At the DFT (r2SCAN) level, a hydrogen–boron defect pair (H_i–B_Be) in α-beryllium monoxide (charge 0, atom: O with 3 Be at 1.57 Å, 2.4 Å from the defect) shows a Bader charge of O (ground state) of -1.68 e and a change in the Bader charge of O (from the perfect crystal) of 0.04 e.
According to DFT (r2SCAN), an O atom (bonded to 3 Hf at 1.98 to 2.13 Å; 3.4 Å from the defect's centre; 4.3 Å into the monoclinic HfO2(001) from the electrode's outer plane) at Nb on Hf's site (2.2 Å into the monoclinic HfO2(001) from the electrode's outer plane) in a stack of monoclinic HfO2(001) film with Ti3AlC(001) top and bottom electrodes (remark: one small model of the interface; the stack's own moments are left out) has a Bader charge of O (ground state) of -1.32 e and a gain of electrons on the atom with a core hole (in the bands within about 1 eV of the Fermi level) of 0.00.
At the r2SCAN on r2SCAN+rVV10 geometries level, a surface O atom (bonded to H and Ta, and to Al of the adsorbate; 2.3 Å below the adsorbate-free surface's top heavy atom) beside the adsorbed product of the step O-H* + O-AlEt2* → (O)2AlEt* + C2H6 (earlier: AlEt3 monomer binds at O-H and loses Et as C2H6) on amorphous Ta2O5 surface with OH at an areal density of 4.7 nm⁻² (0.79 nm⁻² coverage) (remark: one small patch, and a learned potential made the glass; the surface is metastable, as it has a lower form; the product may have lower forms) shows a Bader charge of O (ground state) of -1.46 e and a Bader charge of O (with the core hole, counting its charge) of -1.01 e.
At the DFT (r2SCAN) level, a gallium–fluorine defect pair (Ga_Ge–F_O) in rutile germanium(IV) oxide (in the q = 0 charge state) shows a Bader charge of O (one atom 1.9 Å from the defect's centre) of -1.29 e, a Bader charge of O (mean over 2 atoms 2.1 Å from the defect's centre) of -1.29 e, a Bader charge of O (one atom 2.3 Å from the defect's centre) of -1.30 e, a Bader charge of Ge (one atom 2.3 Å from the defect's centre) of 2.60 e, a Bader charge of Ge (one atom 2.8 Å from the defect's centre) of 2.59 e and a Bader charge of O (mean over 5 atoms 2.9 Å from the defect's centre) of -1.29 e.
According to DFT (r2SCAN), a lutetium–fluorine defect pair (Lu_Hf–F_O) in m-hafnium(IV) oxide (charge state 0, at the O site coordinated by 3 Hf at 2.04–2.14 Å) has a Bader charge of O (one atom 5.0 Å from the defect's centre) of -1.35 e.
At the r2SCAN on r2SCAN+rVV10 geometries level, an O atom (in C4H12NO3Si; bonded to O and C; accepting an H bond from O) of the adsorbed product of the step O-SiH2(NEt2)* + O3 → O-SiH2(NEtCHMe-OOOH)* (earlier: SiH2(NEt2)2 binds at O-H and loses NEt2 as HNEt2) on silanol-terminated SiO2 (α-cristobalite, (101) face) with 4.9 single ≡Si–OH sites per nm² (0.61 nm⁻² coverage) (remark: the product may have lower forms; less sure, as electrons probably drifted into a level that the hole pulls down) shows a Bader charge of O (with the core hole, counting its charge) of -0.33 e and an adsorbate's gain of Bader electrons with the core hole (which overstates the charge transfer) of 0.08.
According to r2SCAN on r2SCAN+rVV10 geometries, an O atom (in C2H5O; bonded to C, and to 2 In of the surface) of the adsorbed product of the step OH* + EtOH → OEt* + H2O on bixbyite (Ia-3) In2O3 with a hydroxylated (111) face carrying bridging OH at an areal density of 3.4 nm⁻² (0.56 nm⁻² coverage) (remark: the product may have lower forms) has a Bader charge of O (ground state) of -1.22 e, a Bader charge of O (with the core hole, counting its charge) of -0.74 e and an adsorbate's gain of Bader electrons with the core hole (which overstates the charge transfer) of 0.29.
According to r2SCAN on r2SCAN+rVV10 geometries, an O atom (bonded to H and C, and to Ga of the surface; donating an H bond to O) of intact adsorbed iPrOH on bare β-Ga2O3 (010) surface (0.73 nm⁻² coverage) (remark: the surface is metastable, as it has a lower form) has a Bader charge of O (ground state) of -1.22 e, a Bader charge of O (with the core hole, counting its charge) of -0.74 e and an adsorbate's gain of Bader electrons with the core hole (which overstates the charge transfer) of 0.23.